{"compound": "orthorhombic TiNbTaN₃", "space_group": "Amm2, no. 38", "system": "in the TaNbVN₃ lattice", "method": "vdW-DF-cx", "D(E) averaged from about 0.2 eV below to about 0.2 eV above E_F [states/eV per atom]": 0.468}
{"compound": "NbSi3C4", "space_group": "R3m", "method": "PBEsol", "remark": "without LO-TO splitting", "highest Γ-point phonon frequency [1/cm]": 820}
{"compound": "cubic SnRh₃", "space_group": "Pm-3m, no. 221", "system": "in the Ni₃Sn lattice", "method": "PBEsol", "D(E) averaged from about 0.2 eV below to about 0.2 eV above E_F [states/eV per atom]": 0.791, "mean carrier speed at the Fermi energy [10⁵ m/s]": 4.046, "polarization-averaged intraband plasma energy [eV]": 5.899, "direction-averaged ρλ [10⁻¹⁶ Ω m²]": 7.351}
{"compound": "hexagonal ZrHfCGe", "space_group": "P-6m2, no. 187", "method": "r2SCAN", "room-temperature resistivity [μΩ·cm]": 35}
{"compound": "monoclinic Pt₂MgSi₂", "space_group": "C2/m, no. 12", "method": "PBEsol", "bulk modulus K [GPa]": 147}
{"compound": "tetragonal Zn₃AuIr₂", "space_group": "P4/mmm, no. 123", "method": "PET-MAD-S 1.6 (machine-learned potential)", "atomic volume [Å^3/atom]": 14}
{"compound": "tetragonal ordered Sc₀.₅Al₀.₅N", "space_group": "P4/mmm, no. 123", "system": "+1.6% (001) biaxial strain", "method": "PET-MAD-S 1.6 (machine-learned potential)", "remark": "without LO-TO splitting", "highest Γ-point phonon frequency [1/cm]": 658}
{"compound": "cubic Cr₄MnCaSe₈", "space_group": "F-43m, no. 216", "system": "+0.5% axial strain in the [111] direction", "method": "LDA", "total magnetic moment per atom [μB per atom]": 1.2}
{"compound": "tetragonal Sn₃Ge₂C", "space_group": "I-4m2, no. 119", "system": "-2% axial strain in the [001] direction", "method": "PBEsol", "lowest optical phonon frequency at Γ (imaginary shown as negative) [1/cm]": 42.85}
{"compound": "HfTi2Zr6Ag3", "space_group": "Cmmm", "method": "r2SCAN", "D(E) averaged from about 0.4 eV below to about 0.4 eV above E_F [states/eV per atom]": 0.835, "maximum zone-centre phonon frequency ω_max of the modelled cell [1/cm]": 225.4, "HfZr₂Ag–TiZr₂Ag mixing energy (P4/mmm endmembers as reference) [meV/atom]": 6.043}
{"compound": "monoclinic Ni₂La₂Ca", "space_group": "P2/m, no. 10", "method": "HSE06", "D(E) averaged from about 0.4 eV below to about 0.4 eV above E_F [states/eV per atom]": 0.698}
{"compound": "tetragonal Ga₇As₅Sb₂", "space_group": "I-4m2, no. 119", "method": "CAM-B3LYP", "remark": "doubtful: the k-mesh, or the interpolation on it, may be too coarse", "calculated lowest direct bandgap [eV]": 4.638}
{"compound": "orthorhombic AuLaBaTe₃", "space_group": "Cmcm, no. 63", "method": "MACE-MPA-0 (machine-learned potential)", "polycrystalline shear modulus in the Voigt-Reuss-Hill approximation [GPa]": 12.25, "Young's modulus E in the Hill approximation [GPa]": 32.42, "Poisson's ratio ν_H in the Hill approximation": 0.323, "aggregate compressional wave velocity V_P [km/s]": 2.618, "transverse acoustic velocity v_T in polycrystalline form [km/s]": 1.339, "θ_D^el [K]": 136.9}
{"compound": "ZrGaGe2", "space_group": "I4/mmm", "method": "r2SCAN", "atomic volume [Å^3/atom]": 18}
{"compound": "MgMnCu4Si2S8", "space_group": "Pm", "method": "r2SCAN", "atomic volume [Å^3/atom]": 19}
{"compound": "rhombohedral CrRbS₂", "space_group": "R3m, no. 160", "method": "r2SCAN", "maximum site-projected spin moment [μB]": 2.982}
{"compound": "hexagonal ordered Si₀.₅Ge₀.₅", "space_group": "P6₃mc, no. 186", "system": "+0.5% (10-10) biaxial strain", "method": "revTPSS", "atomic volume [Å^3/atom]": 22}
{"compound": "Mg2ScNbO6", "space_group": "R3", "method": "r2SCAN", "lattice parameter a [Å]": 5.202, "lattice parameter c [Å]": 14.05, "ρ_calc [g/cm^3]": 4.275, "mean nearest-neighbour (NN) spacing [Å]": 1.987}
{"compound": "tetragonal Sn₂SrS₃", "space_group": "I4/mmm, no. 139", "system": "in the CaSn₂S₃ lattice", "method": "r2SCAN", "remark": "doubtful: the k-mesh, or the interpolation on it, may be too coarse", "strong-absorption onset (α = 10 μm⁻¹) [eV]": 1.197}
{"compound": "tetragonal Mg₂AgRbSb₂", "space_group": "P4mm, no. 99", "method": "LDA", "D(E) averaged from about 0.4 eV below to about 0.4 eV above E_F [states/eV per atom]": 0.205}
{"compound": "orthorhombic Al₄HgZn₃Sr₂", "space_group": "Amm2, no. 38", "method": "r2SCAN", "formation energy from the elements [eV per atom]": -0.3}
{"compound": "orthorhombic Al₂Ti₂CN", "space_group": "Imm2, no. 44", "method": "SG4", "formation energy from the elements [eV per atom]": -0.6}
{"compound": "trigonal HgMg₅O₆", "space_group": "P-3m1, no. 164", "method": "r2SCAN", "remark": "doubtful", "hole effective mass (harmonic mean over directions) [m0]": 1.159}
{"compound": "trigonal MgSrNI", "space_group": "P-3m1, no. 164", "method": "r2SCAN", "electron band mass [m0]": 0.23}